IrMoO5 [Amm2], Ta substituting for Ir, 1 in 4
functional: DFT (PBEsol)
energy of substitution: -7.2 eV